Task: estimate the r²SCAN result for Na3Au2Br in P4/mmm, tetragonal.
Answer: DOS within ~0.2 eV of EF 0.091 states/eV per atom

Task: estimate the LDA result for AgSbSn in Amm2, orthorhombic.
Answer: DOS within ~0.2 eV of EF 0.399 states/eV per atom and mean Fermi speed 9.338 10⁵ m/s